Relaxed structures from a DFT study of F on O's site next to S on O's site in HfO2 (P21/c)

They can include metastable forms and reference structures, such as a clean host or a free molecule. Learned potentials proposed many of the starting structures, and made any amorphous part.

A periodic cell (FHf48O94S, charge +3), relaxed in r2SCAN:
144
Lattice="-4.2421 10.3633 -5.2226 4.2421 10.3633 5.2226 11.0983 -5.1817 -5.2226" pbc="T T T"
Hf 7.762 7.553 -8.928
O 6.163 6.416 -7.933
O 6.668 3.919 -7.732
O 6.606 9.029 -7.744
O 3.35 6.865 -7.055
O 8.477 1.741 -7.025
O 8.465 6.933 -7.009
Hf 5.096 2.806 -6.762
Hf 5.014 7.932 -6.748
Hf -0.002 7.994 -6.739
Hf 7.312 0.22 -6.315
Hf 2.18 5.382 -6.289
Hf 7.308 5.393 -6.301
Hf 7.156 10.349 -6.327
Hf 2.2 10.579 -6.315
O 9.024 9.564 -6.086
O 9.042 -0.853 -6.048
O 3.904 4.28 -6.023
O 9.037 4.333 -6.038
O -1.18 9.509 -6.039
O 3.928 9.486 -6.02
S 8.31 12.511 -5.872
O 10.947 11.668 -5.354
O 10.86 -3.837 -5.312
O 5.75 1.347 -5.347
O 10.845 1.346 -5.344
O 0.62 6.507 -5.328
O 5.733 6.521 -5.33
O 10.856 6.508 -5.336
O 0.629 11.7 -5.339
O 5.727 11.659 -5.28
O 6.244 3.853 -5.116
O 1.129 9.022 -5.114
O 6.222 9.024 -5.095
O 8.23 11.416 -4.58
O 8.065 0.87 -4.421
O 2.945 6.058 -4.423
O 8.048 6.054 -4.401
O -2.17 11.22 -4.397
O 2.92 11.228 -4.4
Hf 9.753 -0.236 -4.159
Hf 4.655 4.954 -4.139
Hf 9.749 4.982 -4.145
Hf -0.43 10.148 -4.138
Hf 9.898 10.093 -4.148
Hf 4.617 10.158 -4.1
Hf 9.797 15.389 -4.081
Hf 11.933 2.428 -3.794
Hf 6.893 2.38 -3.703
Hf 1.758 7.548 -3.69
Hf 6.86 7.548 -3.679
Hf 12.016 7.531 -3.698
Hf 1.751 12.745 -3.703
Hf 12.02 12.727 -3.692
Hf 6.798 12.849 -3.661
O 8.573 -1.744 -3.438
O 8.662 3.425 -3.415
O 3.478 3.472 -3.4
O -1.62 8.633 -3.44
O 3.462 8.643 -3.392
O 8.562 8.74 -3.446
O -1.625 13.81 -3.436
O 3.478 13.815 -3.405
O 8.572 13.89 -3.424
O 10.425 11.6 -2.756
O 10.57 1.218 -2.708
O 5.326 1.268 -2.724
O 0.188 6.439 -2.714
O 5.3 6.434 -2.724
O 10.389 6.436 -2.719
O 0.181 11.635 -2.723
O 5.286 11.634 -2.698
O 5.286 16.79 -2.723
O 5.812 -1.258 -2.503
O 0.682 3.932 -2.482
O 5.815 3.922 -2.512
O 10.981 3.902 -2.455
O 0.679 9.119 -2.499
O 5.783 9.115 -2.498
O 10.924 9.094 -2.523
O 0.68 14.306 -2.51
O 5.789 14.272 -2.484
O 7.647 12.035 -1.901
O 7.657 1.7 -1.808
O 2.514 1.751 -1.79
O 2.491 6.897 -1.78
O 7.617 6.924 -1.813
O 12.691 6.934 -1.787
O 2.49 12.082 -1.778
O 2.489 17.302 -1.8
Hf -0.89 2.802 -1.523
Hf 4.242 2.824 -1.522
Hf 9.34 2.802 -1.493
Hf -0.899 7.991 -1.547
Hf 4.213 7.977 -1.515
Hf 9.312 8.039 -1.536
Hf 4.213 13.138 -1.498
Hf -0.894 13.16 -1.548
Hf 1.376 0.27 -1.074
Hf 1.321 5.39 -1.076
Hf 6.433 5.393 -1.111
Hf 11.449 5.482 -1.099
Hf 1.322 10.578 -1.09
Hf 6.434 10.583 -1.088
Hf 1.406 15.729 -1.101
F 13.429 4.583 -0.959
O 3.048 4.33 -0.789
O 8.152 4.308 -0.828
O 8.148 9.508 -0.804
O 3.088 14.681 -0.809
O 3.007 9.44 -0.735
O 4.867 6.511 -0.116
O 9.953 6.561 -0.126
O 4.838 11.663 -0.083
O 0.245 3.852 0.121
O 5.368 3.851 0.102
O 10.402 3.93 0.135
O 0.234 9.026 0.102
O 5.356 9.026 0.104
O 10.473 9.049 0.093
O 0.257 14.184 0.092
O 5.369 14.187 0.122
O 0.222 19.401 0.095
O 7.174 6.048 0.783
O 12.285 6.029 0.769
O 7.192 11.26 0.791
O 2.079 16.373 0.834
O 2.046 6.063 0.906
O 2.044 11.164 0.854
Hf 3.789 4.969 1.077
Hf 8.854 4.973 1.107
Hf 3.783 10.138 1.102
Hf 8.915 10.172 1.084
Hf 3.808 15.323 1.112
Hf 6.071 7.573 1.467
Hf 11.089 7.559 1.506
Hf 6.007 12.74 1.534
O 7.766 8.635 1.782
O 2.632 13.783 1.782
O 2.59 8.544 1.995
O 4.469 6.464 2.49
O 4.426 11.623 2.52
O 5.026 9.165 2.685
Hf 3.701 7.964 3.664

A periodic cell (FHf48O94S, charge -1), relaxed in r2SCAN:
144
Lattice="-4.2421 10.3633 -5.2226 4.2421 10.3633 5.2226 11.0983 -5.1817 -5.2226" pbc="T T T"
Hf 7.73 7.529 -8.859
O 6.061 6.408 -7.963
O 6.664 9.175 -7.754
O 6.617 3.886 -7.702
S 9.091 5.971 -7.299
O 8.516 1.644 -7.086
O 3.381 6.919 -7.012
Hf 5.057 2.79 -6.734
Hf -0.028 8.018 -6.724
Hf 5.186 7.984 -6.732
Hf 7.306 0.21 -6.311
Hf 2.207 5.43 -6.308
Hf 2.216 10.562 -6.302
Hf 7.31 10.602 -6.313
Hf 7.047 5.423 -6.243
O 9.024 -0.882 -6.022
O 3.902 4.318 -6.026
O -1.223 9.483 -6.01
O 3.941 9.486 -6.02
O 9.033 9.516 -6.015
F 8.725 3.829 -5.777
O 10.869 1.334 -5.352
O 0.662 11.697 -5.361
O 10.824 -3.863 -5.321
O 5.744 1.328 -5.343
O 0.605 6.538 -5.33
O 10.913 6.561 -5.277
O 5.744 11.711 -5.333
O 10.844 11.713 -5.336
O 5.535 6.52 -5.231
O 6.142 3.835 -5.058
O 1.108 9.055 -5.088
O 6.261 9.077 -5.109
O -2.082 11.43 -4.669
O 8.066 0.903 -4.432
O 8.003 5.948 -4.415
O 2.871 6.023 -4.377
O 2.987 11.246 -4.428
O 8.053 11.241 -4.41
Hf 9.773 -0.215 -4.135
Hf 4.606 4.963 -4.077
Hf 9.767 4.994 -4.067
Hf 4.675 10.126 -4.14
Hf 9.762 10.147 -4.126
Hf -0.519 10.214 -4.104
Hf 9.77 15.3 -4.135
Hf 6.88 2.379 -3.685
Hf 11.971 2.383 -3.714
Hf 6.882 7.542 -3.749
Hf 1.747 7.582 -3.7
Hf 12.005 7.567 -3.687
Hf 1.836 12.75 -3.727
Hf 6.862 12.741 -3.703
Hf 11.972 12.727 -3.705
O -1.623 8.573 -3.456
O 8.594 -1.701 -3.413
O 3.448 3.456 -3.4
O 3.477 8.633 -3.414
O 8.611 8.607 -3.447
O 8.575 13.808 -3.422
O 3.525 13.852 -3.395
O 8.571 3.509 -3.333
O -1.675 13.848 -3.325
O 0.412 11.652 -2.771
O 5.318 1.255 -2.742
O 10.406 1.295 -2.737
O 0.179 6.437 -2.713
O 5.297 6.43 -2.684
O 10.407 6.427 -2.71
O 5.306 11.615 -2.724
O 10.403 11.603 -2.716
O 5.299 16.819 -2.715
O 5.787 -1.253 -2.487
O 0.684 3.921 -2.494
O 5.771 3.914 -2.46
O 10.912 3.94 -2.5
O 0.688 9.089 -2.476
O 5.801 9.087 -2.513
O 10.904 9.09 -2.488
O 0.704 14.309 -2.493
O 5.826 14.307 -2.497
O 2.54 1.664 -1.914
O 7.623 1.715 -1.8
O 12.725 1.738 -1.821
O 2.498 6.891 -1.79
O 7.627 6.882 -1.827
O 12.726 6.909 -1.794
O 2.573 12.098 -1.772
O 7.6 12.074 -1.81
O 2.499 17.281 -1.807
Hf -0.866 7.927 -1.587
Hf -0.882 2.807 -1.503
Hf 4.216 2.778 -1.517
Hf 9.329 2.818 -1.504
Hf 4.224 7.973 -1.528
Hf 9.324 7.984 -1.518
Hf -0.833 13.24 -1.504
Hf 4.254 13.187 -1.513
Hf 1.319 0.242 -1.117
Hf 1.336 5.374 -1.077
Hf 6.434 5.4 -1.076
Hf 11.559 5.406 -1.071
Hf 1.346 10.609 -1.101
Hf 6.431 10.566 -1.103
Hf 1.338 15.782 -1.083
O 3.028 4.265 -0.767
O 8.145 4.306 -0.771
O 13.268 4.306 -0.816
O 3.035 9.484 -0.809
O 8.159 9.487 -0.823
O 3.055 14.691 -0.811
O 4.853 6.507 -0.093
O 9.979 6.526 -0.11
O 4.874 11.685 -0.113
O 0.243 3.836 0.115
O 5.353 3.855 0.135
O 10.473 3.859 0.11
O 5.36 9.019 0.096
O 10.47 9.032 0.126
O 0.109 9.059 0.078
O 0.267 14.245 0.133
O 5.352 14.213 0.111
O 0.261 19.403 0.11
O 2.06 6.046 0.819
O 12.277 6.036 0.815
O 7.188 6.069 0.81
O 2.08 11.225 0.821
O 7.195 11.238 0.765
O 2.061 16.403 0.796
Hf 3.779 4.952 1.111
Hf 8.92 4.991 1.099
Hf 3.785 10.14 1.079
Hf 8.903 10.148 1.086
Hf 3.788 15.327 1.081
Hf 6 7.559 1.524
Hf 5.999 12.721 1.503
Hf 11.14 7.564 1.55
O 2.588 8.645 1.785
O 7.71 8.663 1.809
O 2.623 13.822 1.805
O 4.423 6.444 2.503
O 4.419 11.623 2.496
O 4.905 9.099 2.698
Hf 3.35 7.992 3.689
